Formula  Symmetry  Theory  Result
CH3LiO3  Pna21  r2SCAN and r2SCAN+rVV10  na 1.509; refractive index for light polarized along the b axis 1.378; n (E ∥ c) 1.537
Ba2Se3S  P1  r²SCAN  n for E ∥ (θ = 1° from z, φ = 135° from x) 2.090; n for E ∥ (θ = 89° from z, φ = −15° from x) 2.249; n for E ∥ (θ = 89° from z, φ = −105° from x) 2.971